Computed values

zinc-blende-type AlN alloyed with Mg and Hf at cation fractions of 12.5% and 12.5%, respectively, fully relaxed Al₃₆Mg₆Hf₆N₄₈ supercell, one special quasi-random structure by HSE06 on r2SCAN+rVV10 geometries (remark: not checked against measurements) -> E_VBM − E_VBM(wurtzite), aligned at the anions -0.28 eV, conduction band minimum relative to that of the wurtzite phase, anion-aligned -0.67 eV
cubic zinc blende ZnO with S replacing 2.08% of the anions, variable-cell relaxation to zero stress, Zn₄₈O₄₇S supercell by HSE06 on r2SCAN+rVV10 geometries (remark: not checked against measurements) -> E_VBM − E_VBM(wurtzite), aligned at the anions -0.03 eV, conduction band minimum relative to that of the wurtzite phase, anion-aligned -0.11 eV
layered hexagonal ZnO, held flat, with La substituted on 4.17% of cation sites and 2.08% of cation sites left vacant for charge compensation, fully relaxed Zn₄₅La₂O₄₈ supercell, one special quasi-random structure by HSE06 on r2SCAN+rVV10 geometries (remark: not checked against measurements) -> E_VBM − E_VBM(wurtzite), aligned at the anions 0.03 eV, conduction band minimum relative to that of the wurtzite phase, anion-aligned 0.03 eV
layered hexagonal ZnO, held flat, with Si substituted on 2.08% of cation sites and 2.08% of cation sites left vacant for charge compensation, fully relaxed Zn₄₆SiO₄₈ supercell, one special quasi-random structure by HSE06 on r2SCAN+rVV10 geometries (remark: not checked against measurements) -> E_VBM − E_VBM(wurtzite), aligned at the anions 0.00 eV, conduction band minimum relative to that of the wurtzite phase, anion-aligned 0.03 eV
zinc-blende-type Al₀.₆₇Sc₀.₃₃N alloyed with Zn and Si at cation fractions of 4.17% and 4.17%, respectively, fully relaxed Al₂₈Sc₁₆Si₂Zn₂N₄₈ supercell, one special quasi-random structure by HSE06 on r2SCAN+rVV10 geometries (remark: not checked against measurements) -> E_VBM − E_VBM(wurtzite), aligned at the anions 0.29 eV, conduction band minimum relative to that of the wurtzite phase, anion-aligned -0.59 eV
layered hexagonal (held flat) AlN with Mg on 12.5% of the cation sites and Ge on 12.5% of the cation sites, stress-free, one quasi-random Al36Mg6Ge6N48 cell by HSE06 on r2SCAN+rVV10 geometries (remark: not checked against measurements) -> E_VBM − E_VBM(wurtzite), aligned at the anions 0.42 eV, conduction band minimum relative to that of the wurtzite phase, anion-aligned 0.16 eV
zinc blende AlN with Si on 4.17% of the cation sites and C on 4.17% of the anion sites, stress-free, one quasi-random Al46Si2C2N46 cell by HSE06 on r2SCAN+rVV10 geometries (remark: not checked against measurements) -> E_VBM − E_VBM(wurtzite), aligned at the anions 0.01 eV, conduction band minimum relative to that of the wurtzite phase, anion-aligned -1.40 eV
zinc-blende-type AlN alloyed with Be and Sn at cation fractions of 25% and 25%, respectively, fully relaxed Al₂₄Be₁₂Sn₁₂N₄₈ supercell, one special quasi-random structure by HSE06 on r2SCAN+rVV10 geometries (remark: not checked against measurements) -> E_VBM − E_VBM(wurtzite), aligned at the anions -0.11 eV, conduction band minimum relative to that of the wurtzite phase, anion-aligned -0.14 eV